Calculations on Fe5CoPd4 (Pmmm, #47) with DFT-PBEsol yield a heat of formation of 0.01 eV atom⁻¹. Calculations on MgZn2Cd3SeSTe4 (Cm, #8) with DFT-PBEsol yield a heat of formation of -0.52 eV atom⁻¹.